Computed values

When MnRhGe (Pnma) is calculated with r2SCAN meta-GGA, the magnetic moment on the manganese atom is 3.90 Bohr magnetons, the magnetic moment on the rhodium atom is 0.18 Bohr magnetons and the magnetic moment on the germanium atom is -0.09 Bohr magnetons.